First-principles data

[LAK on r2SCAN geometries] melt-quenched amorphous InGaZnO₄ (quench rate 3 K/ps), In atom (neighbours O at 2.11, 2.14, 2.16, 2.23, 2.24 and 2.42 Å; nearest metal In at 3.13 Å; 4.88 Å from the defect) at an O vacancy (charge +1; the missing O was bonded to 2 In and 1 Ga; nearest metals In at 2.0 Å, Ga at 2.0 Å, In at 2.1 Å, Ga at 3.3 Å and Zn at 3.5 Å) (remark: not checked against measurements; a learned potential made the glass; it may ionize in a larger cell; the isotropic part lacks core polarization; this form is never the stable one in HSE06): a_iso(¹¹⁵In) = 53.5 MHz, principal ¹¹⁵In hyperfine coupling constant of least magnitude = 53.1 MHz, ¹¹⁵In HFCC (intermediate-magnitude principal component) = 53.3 MHz, A_max(¹¹⁵In) (hyperfine principal value of largest magnitude) = 54.2 MHz